4H-SiC, C_{i}–Sc_{Si}, 4H polytype, charge 0, spin 1/2, on the quasi-cubic site of Si, about Cs symmetry, nucleus: C with 4 Si at 1.86 to 1.91 Å, 3.49 Å from the atom with the most spin / HSE / principal ¹³C hyperfine value (smallest in size): 5.41 MHz / principal ¹³C hyperfine value (middle in size): 5.63 MHz / principal ¹³C hyperfine value (largest in size): 10.9 MHz / core-polarization part of the isotropic ¹³C hyperfine coupling: -1.49 MHz
amorphous In-Ga-Zn-O (In:Ga:Zn = 3:1:1), O atom (bonded to 4 In; 2.64 Å from the defect) at an O vacancy holding one H (charge +1; as H on metal; the missing O was bonded to 4 In; nearest metals In at 2.1 Å, In at 2.3 Å, In at 2.3 Å, In at 2.5 Å and In at 3.1 Å) / LAK on r2SCAN geometries (remark: such values missed their lab check; a learned potential made the glass) / quadrupole coupling C_Q of ¹⁷O: 2.55 MHz
amorphous Al2O3 with 7.2 OH groups/nm², C atom (bonded to 2 H, N and C) of intact adsorbed EtNH2, 0.90 nm⁻² coverage / HSE06 ΔSCF on r2SCAN+rVV10 geometries (remark: one small patch, and a learned potential made the glass; the surface is metastable, as it has a lower form) / core-level C 1s binding energy (from the vacuum level of the adsorbate-free surface, calibrated to one measured line): 291.77 eV
oxygen vacancy after N addition in the near-interface region of Al2O3 (amorphous) on In2O3(001) (bixbyite), 7.3 Å away from interface 1, within the bixbyite In2O3 / HSE (remark: one site in one model; the defect moves or rebonds away from this site; an unsure charge correction; not checked against measurements) / passivation reaction energy (negative if exothermic) exchanging atoms with N2 molecules (Fermi level at mid-gap of bixbyite In2O3): 2.99 eV
amorphous SiO2 with 4.1 OH groups/nm², I atom (in a molecule with no bond to the surface; bonded to Si; one of 4 alike) of intact adsorbed SiI4, 0.69 nm⁻² coverage / r2SCAN ΔSCF on r2SCAN+rVV10 geometries (remark: its lab check passed, but had no case like this; one small patch, and a learned potential made the glass; the surface is metastable, as it has a lower form) / core-level I 3d5/2 binding energy (from the vacuum level of the adsorbate-free surface, calibrated to one measured line): 625.85 eV
HI adsorbed on Ru(0001) in the presence of 1.3 preadsorbed ethylbenzene molecules per nm², 1.59 nm² cell, PhEt: ethylbenzene / rev-vdW-DF2 (remark: this method missed its lab check on clean surfaces) / adsorption energy (negative if bound): -0.79 eV
the aqueous cleavage of the Si-Ge bond of Si(GeH3)2(OH)-GeH3 (a cluster model of SiGe) by water (helped by NH3), 3 further explicit waters, etchant at 1 mol/L, direct path with no adduct / PBE0-D3(BJ)/SMD//B3LYP-D4 (remark: this method missed its lab check; ωB97M-V's barriers for Ge and SiGe are far above those from measured etch rates) / Gibbs energy barrier at 25 °C (largest rise from the reactants or any minimum reached first): 53.3 kJ/mol / log10 of the Eyring rate per bond in s⁻¹ (25 °C, 1 mol/L of etchant): 3.5
Mg impurity at the Σ19 (331)/[1-10] symmetric tilt boundary of fcc Al, substitutional at Al site, 2.88 solute atoms/nm² / r²SCAN / shortest Mg-Al distance: 2.82 Å / expansion normal to the boundary, relative to the clean one: 0.14 Å